Formula, Case, Functional, Remark, Result
amorphous SiO2 with 4.1 OH per nm², "reaction [C8H17O3P]H* + Hf(NMe2)4 → [C8H17O3P]Hf(NMe2)3* + HNMe2 (Hf(NMe2)4 = tetrakis(dimethylamido)hafnium) at a full inhibitor layer of octylphosphonic acid (bound by OctPO3H2 + OH* → PC8H18O3* + H2O; 4.1 per nm²), 1.45 nm² cell, gas at 10 Pa", transition-state theory on ωB97M-V//r2SCAN+rVV10, "not checked against measurements; a product has no bond to the surface, and might desorb; one patch of a glass that a learned potential made; the slab has a lower form; with estimated vibrations", log10 of the reverse rate constant in s⁻¹ (250 °C) 10.8
clean a-Al2O3 surface, "bis(cyclopentadienyl)ruthenium adsorbed, 1.11 nm² surface unit cell, gas-phase pressure of 10 Pa", transition-state theory on ωB97M-V//r2SCAN+rVV10, not checked against measurements; includes a rearrangement of the surface; one patch of a glass that a learned potential made, "log10 of the equilibrium fractional coverage by the intact molecule, ignoring reactions (250 °C) -1.7"
bare NiAl(110) slab, "bis(ethylcyclopentadienyl)ruthenium adsorbed on a full inhibitor layer of butanethiol (bound by BuSH → C4H9S* + ½ H2; 6.5 per nm²), 0.92 nm² supercell", transition-state theory on r2SCAN+rVV10, not checked against measurements; crowded by its periodic images; with estimated vibrations, log10 of the rate constant of molecular desorption in s⁻¹ (150 °C) 11.9
OH-terminated monoclinic HfO2(-111) (2.3 terminal and 2.3 bridging OH nm⁻²), "reaction [C6H6N]* + HfCl4 → Cl* + [C6H6N]HfCl3 at a full inhibitor layer of aniline (bound by aniline + OH* → C6H6N* + H2O; 4.6 per nm²), 1.31 nm² surface unit cell, gas-phase pressure of 10 Pa", transition-state theory on ωB97M-V//r2SCAN+rVV10, not checked against measurements; a higher saddle may lie on the way; an unconfirmed saddle; with estimated vibrations, "log10 of the net rate per site in s⁻¹, ignoring competing reactions (150 °C) -27.5; log10 of the net rate per site in s⁻¹, ignoring competing reactions (250 °C) -22.5; log10 of the net rate per site in s⁻¹, ignoring competing reactions (350 °C) -19.1"
bare C54 TiSi2(001) surface, "H2O adsorbed on a full inhibitor layer of 3-hexyne (bound by hexyne → C6H9* + H*; 2.6 per nm²), 1.57 nm² supercell", rev-vdW-DF2//r2SCAN+rVV10, r2SCAN+rVV10 missed its lab check on layers' densities and losses; the slab has a lower form, molecular adsorption energy (negative if bound) -0.22 eV
bare TiN(100) slab, "reaction [CH3O3S]* + Mo(CO)6 → [CH3O3S]Mo(CO)5* + CO at a full inhibitor layer of methanesulfonic acid (bound by MeSO3H → CH3SO3* + ½ H2; 5.6 per nm²), 1.78 nm² surface unit cell, gas-phase pressure of 10 Pa", transition-state theory on optB88-vdW//r2SCAN+rVV10, not checked against measurements; with estimated vibrations, "log10 of the net rate per site in s⁻¹, ignoring competing reactions (150 °C) -13.6; log10 of the net rate per site in s⁻¹, ignoring competing reactions (250 °C) -11.4; log10 of the net rate per site in s⁻¹, ignoring competing reactions (350 °C) -9.9"
amorphous MoO3 with 4.1 OH per nm² (a model of molybdenum's native oxide), "reaction RuCp2 → C10H9Ru* + H* (by C-H scission, and then H2O leaves to the gas, taking the surface's OH with it; RuCp2 = bis(cyclopentadienyl)ruthenium), 1.46 nm² cell", HSE06-D3(BJ)//r2SCAN+rVV10, not checked against measurements; a structure isn't fully relaxed; its electronic state is in doubt; one patch of a glass that a learned potential made; the path was followed in a higher electronic state, reaction energy (from the separated reactants to the adsorbed products) -1.73 eV; desorption energy of the gaseous product 1.77 eV
amorphous Ta2O5 with 4.7 OH per 100 Å² of surface, "reaction O-H* + Mo(MeCp)(CO)2(NO) → O-Mo(CO)2(NO)* + MeCpH (Mo(MeCp)(CO)2(NO) = dicarbonyl(methylcyclopentadienyl)(nitrosyl)molybdenum), 1.27 nm² surface unit cell, gas-phase pressure of 10 Pa", transition-state theory on ωB97M-V//r2SCAN+rVV10, r2SCAN+rVV10 missed its lab check on sticking probabilities; an upper limit; one patch of a glass that a learned potential made; the slab has a lower form, "log10 of the net rate per site in s⁻¹, ignoring competing reactions (150 °C) -5.7; log10 of the net rate per site in s⁻¹, ignoring competing reactions (250 °C) -3.6; log10 of the net rate per site in s⁻¹, ignoring competing reactions (350 °C) -3.3; log10 of the net rate per site in s⁻¹, ignoring competing reactions (450 °C) -3.1"